Calculated properties

When an O atom (bonded to 1 In, 1 Ga and 1 Zn at 1.83 to 2.08 Å) (the higher in coupling of 2 such) in amorphous indium gallium zinc oxide with an atomic ratio of In:Ga:Zn = 2:1:1 (quenched sample no. 5, free of defects) is calculated with HSE06 on r2SCAN geometries (remark: such values missed their lab check; a learned potential made the glass), the nuclear quadrupole coupling constant C_Q of ¹⁷O is 5.52 MHz. We ran LAK on r2SCAN geometries on an O atom (bonded to 2 In and 1 Zn; 3.77 Å from the defect) at interstitial H (charge -1; as H on metal; nearest metals In at 1.8 Å, Ga at 2.1 Å, Ga at 2.6 Å, Ga at 2.8 Å and Ga at 2.8 Å) in a-InGaZnO₄ obtained at a quenching rate of 3 K ps⁻¹ (remark: such values missed their lab check; a learned potential made the glass; usually not the lowest form at this charge; includes a lasting rearrangement of the glass; the sign means little, as η is near 1) and found that its nuclear quadrupole coupling constant C_Q of ¹⁷O is 4.03 MHz. When an O atom (bonded to 1 In, 2 Ga and 1 Zn; to 2 Ga and 1 Zn without the defect; 3.98 Å from the defect) at an O vacancy holding two H (charge +2; as one H on metal and a hydroxyl; the missing O was bonded to 3 In; nearest metals In at 2.0 Å, In at 2.3 Å, In at 2.6 Å, In at 2.9 Å and In at 3.3 Å) in amorphous In-Ga-Zn oxide (In:Ga:Zn = 5:1:6) is calculated with LAK on r2SCAN geometries (remark: such values missed their lab check; a learned potential made the glass), the nuclear quadrupole coupling constant C_Q of ¹⁷O is 4.11 MHz. We ran LAK on r2SCAN geometries on an O atom (bonded to 1 In and 3 Zn at 1.99 to 2.11 Å) in a-In-Zn-O (cation ratio In:Zn = 1:3) (quenched sample no. 2, free of defects) (remark: such values missed their lab check; a learned potential made the glass) and found that its nuclear quadrupole coupling constant C_Q of ¹⁷O is 1.44 MHz. We ran LAK on r2SCAN geometries on an O atom (bonded to 2 In and 1 Ga; to 3 In and 1 Ga without the defect; 3.51 Å from the defect) at interstitial H (charge -1; as a hydroxyl; nearest metals Zn at 2.3 Å, Zn at 2.4 Å, In at 2.5 Å, In at 2.7 Å and In at 3.3 Å) in amorphous indium gallium zinc oxide with an atomic ratio of In:Ga:Zn = 2:1:2 (remark: such values missed their lab check; a learned potential made the glass; metals trap two of the electrons, and in HSE06 such forms are almost never as stable as charge +1; includes a lasting rearrangement of the glass; the sign means little, as η is near 1) and found that its nuclear quadrupole coupling constant C_Q of ¹⁷O is 3.73 MHz. When an O atom (bonded to 2 Ga and 1 Zn at 1.83 to 1.94 Å) in amorphous indium gallium zinc oxide with an atomic ratio of In:Ga:Zn = 2:2:1 (quenched sample no. 2, free of defects) is calculated with HSE06 on r2SCAN geometries (remark: such values missed their lab check; a learned potential made the glass), the nuclear quadrupole coupling constant C_Q of ¹⁷O is 5.23 MHz. We ran r2SCAN on an O atom (neighbours Zn at 1.93 Å (which has 4 O), Zn at 1.97 Å (3 O), In at 2.18 Å (5 O), In at 2.34 Å (5 O); 2.77 Å from the defect) at an O vacancy (charge 0; the missing O was bonded to 2 In and 1 Zn; nearest metals Zn at 1.7 Å, In at 1.7 Å, In at 2.1 Å, In at 3.2 Å and In at 3.4 Å) in amorphous In-Zn oxide (In:Zn = 1:1) (remark: such values missed their lab check; a learned potential made the glass) and found that its nuclear quadrupole coupling constant C_Q of ¹⁷O is 2.53 MHz and its η (EFG) is 0.45. We ran r2SCAN on an O atom (bonded to 1 In, 1 Ga and 2 Zn; 3.19 Å from the defect) at an O vacancy (charge 0; the missing O was bonded to 1 In and 3 Zn; nearest metals Zn at 1.5 Å, Zn at 1.7 Å, Zn at 1.8 Å, In at 2.3 Å and Zn at 3.3 Å) in amorphous indium gallium zinc oxide with an atomic ratio of In:Ga:Zn = 1:1:4 (remark: such values missed their lab check; a learned potential made the glass) and found that its nuclear quadrupole coupling constant C_Q of ¹⁷O is 4.20 MHz and its η (EFG) is 0.50. We ran r2SCAN on an O atom (bonded to 3 Ga and 1 Zn; 3.54 Å from the defect) at interstitial H (charge -1; as H on metal; nearest metals Ga at 1.7 Å, Zn at 1.7 Å, Ga at 2.5 Å, Zn at 2.7 Å and Ga at 3.0 Å) in amorphous indium gallium zinc oxide with an atomic ratio of In:Ga:Zn = 1:2:1 (remark: such values missed their lab check; a learned potential made the glass; usually not the lowest form at this charge; includes a lasting rearrangement of the glass) and found that its nuclear quadrupole coupling constant C_Q of ¹⁷O is 2.71 MHz and its η (EFG) is 0.32. We ran HSE06 on r2SCAN geometries on an O atom (bonded to 1 In and 3 Zn; 3.99 Å from the defect) at an O vacancy holding two H (charge +2; as one H on metal and a hydroxyl; the missing O was bonded to 1 In and 2 Zn; nearest metals Zn at 1.9 Å, In at 2.2 Å, Zn at 2.4 Å, In at 3.1 Å and Zn at 3.6 Å) in amorphous indium gallium zinc oxide with an atomic ratio of In:Ga:Zn = 2:1:3 (remark: such values missed their lab check; a learned potential made the glass; the sign means little, as η is near 1) and found that its nuclear quadrupole coupling constant C_Q of ¹⁷O is -1.68 MHz. We ran LAK on r2SCAN geometries on an O atom (bonded to 3 Ga; 3.16 Å from the defect) at an O vacancy holding one H (charge +1; as H on metal; the missing O was bonded to 3 Ga; nearest metals Ga at 1.7 Å, Ga at 1.9 Å, Ga at 2.5 Å, Ga at 3.1 Å and Ga at 3.5 Å) in Ga₂O₃ in the amorphous phase (remark: such values missed their lab check; a learned potential made the glass) and found that its nuclear quadrupole coupling constant C_Q of ¹⁷O is 5.62 MHz. When an O atom (bonded to 3 In and 1 Ga; 2.58 Å from the defect) (the lower in coupling of 2 such) at an O vacancy holding one H (charge +1; as H on metal; the missing O was bonded to 2 In and 2 Ga; nearest metals Ga at 2.1 Å, In at 2.2 Å, In at 2.2 Å, Ga at 2.4 Å and In at 3.5 Å) in amorphous indium gallium zinc oxide with an atomic ratio of In:Ga:Zn = 3:2:1 is calculated with HSE06 on r2SCAN geometries (remark: such values missed their lab check; a learned potential made the glass), the nuclear quadrupole coupling constant C_Q of ¹⁷O is -3.22 MHz. When an O atom (bonded to 3 In and 1 Zn; 3.62 Å from the defect) at an O vacancy (charge +2; the missing O was bonded to 3 In and 1 Ga; nearest metals In at 2.0 Å, In at 2.4 Å, In at 2.7 Å, Ga at 2.9 Å and In at 3.2 Å) in amorphous indium gallium zinc oxide with an atomic ratio of In:Ga:Zn = 4:2:3 is calculated with r2SCAN (remark: such values missed their lab check; a learned potential made the glass), the nuclear quadrupole coupling constant C_Q of ¹⁷O is -1.86 MHz and the η (EFG) is 0.69. We ran r2SCAN on an O atom (bonded to 2 In, 1 Ga and 1 Zn; 3.99 Å from the defect) at an O vacancy holding one H (charge +1; as H on metal; the missing O was bonded to 1 In and 3 Zn; nearest metals Zn at 2.0 Å, Zn at 2.1 Å, Zn at 2.4 Å, In at 2.5 Å and In at 3.0 Å) in amorphous indium gallium zinc oxide with an atomic ratio of In:Ga:Zn = 3:1:1 (remark: such values missed their lab check; a learned potential made the glass) and found that its nuclear quadrupole coupling constant C_Q of ¹⁷O is 2.24 MHz and its η (EFG) is 0.29. When an O atom (bonded to 3 Ga; 2.80 Å from the defect) at an O vacancy (charge +2; the missing O was bonded to 3 Ga; nearest metals Ga at 1.9 Å, Ga at 1.9 Å, Ga at 2.4 Å, Zn at 2.7 Å and Zn at 3.1 Å) in amorphous indium gallium zinc oxide with an atomic ratio of In:Ga:Zn = 1:3:2 is calculated with HSE06 on r2SCAN geometries (remark: such values missed their lab check; a learned potential made the glass), the nuclear quadrupole coupling constant C_Q of ¹⁷O is 4.52 MHz. We ran r2SCAN on an O atom (bonded to 2 In and 1 Ga; 3.42 Å from the defect) at an O vacancy (charge 0; the missing O was bonded to 2 In and 2 Ga; nearest metals Ga at 1.5 Å, Ga at 1.7 Å, In at 2.3 Å, In at 2.4 Å and Ga at 3.4 Å) in amorphous indium gallium zinc oxide with an atomic ratio of In:Ga:Zn = 4:1:1 (remark: such values missed their lab check; a learned potential made the glass; the structure isn't a minimum in HSE06) and found that its nuclear quadrupole coupling constant C_Q of ¹⁷O is 3.91 MHz and its η (EFG) is 0.28. When an O atom (bonded to 3 Ga and 1 Zn at 1.96 to 2.09 Å) in amorphous Ga-Zn oxide (Ga:Zn = 1:1) (defect-free, quenched sample 2) is calculated with r2SCAN (remark: such values missed their lab check; a learned potential made the glass), the nuclear quadrupole coupling constant C_Q of ¹⁷O is 2.19 MHz and the η (EFG) is 0.39. When an O atom (bonded to 3 In and 1 Ga at 1.88 to 2.39 Å) in a-In-Ga-O (cation ratio In:Ga = 3:1) (quenched sample no. 2, free of defects) is calculated with LAK on r2SCAN geometries (remark: such values missed their lab check; a learned potential made the glass), the nuclear quadrupole coupling constant C_Q of ¹⁷O is -2.82 MHz. We ran HSE06 on r2SCAN geometries on an O atom (bonded to 3 In; 2.93 Å from the defect) at an O vacancy (charge 0; the missing O was bonded to 3 In and 1 Zn; nearest metals Zn at 1.6 Å, In at 1.9 Å, In at 2.5 Å, In at 2.9 Å and In at 3.1 Å) in amorphous In-Ga-Zn oxide (In:Ga:Zn = 3:1:2) (remark: such values missed their lab check; a learned potential made the glass; it may ionize in a larger cell) and found that its nuclear quadrupole coupling constant C_Q of ¹⁷O is 5.83 MHz. We ran LAK on r2SCAN geometries on an O atom (of a hydroxyl; neighbours In at 2.15 Å (which has 6 O), In at 2.27 Å (5 O), In at 2.48 Å (6 O); H at 0.969 Å; 0.97 Å from the defect) at interstitial H (charge -1; as a hydroxyl; nearest metals In at 2.6 Å, Ga at 2.7 Å, In at 2.7 Å, In at 2.7 Å and In at 2.8 Å) in amorphous indium gallium zinc oxide with an atomic ratio of In:Ga:Zn = 10:1:1 (remark: such values missed their lab check; a learned potential made the glass; it may ionize in a larger cell; metals trap two of the electrons, and in HSE06 such forms are almost never as stable as charge +1) and found that its nuclear quadrupole coupling constant C_Q of ¹⁷O is -6.32 MHz and its η (EFG) is 0.51. We ran r2SCAN on an O atom (bonded to 2 In and 1 Ga at 1.83 to 2.09 Å) in a-In-Ga-O (cation ratio In:Ga = 1:1) (quenched sample no. 1, free of defects) (remark: such values missed their lab check; a learned potential made the glass) and found that its nuclear quadrupole coupling constant C_Q of ¹⁷O is 4.89 MHz and its η (EFG) is 0.41. We ran HSE06 on r2SCAN geometries on an O atom (bonded to 1 Ga and 3 Zn; 3.24 Å from the defect) at interstitial H (charge -1; as a hydroxyl; nearest metals Zn at 2.4 Å, Zn at 2.4 Å, In at 2.6 Å, Zn at 2.7 Å and Zn at 2.7 Å) in amorphous indium gallium zinc oxide with an atomic ratio of In:Ga:Zn = 1:3:6 (remark: such values missed their lab check; a learned potential made the glass; metals trap two of the electrons, and in HSE06 such forms are almost never as stable as charge +1) and found that its nuclear quadrupole coupling constant C_Q of ¹⁷O is 2.38 MHz.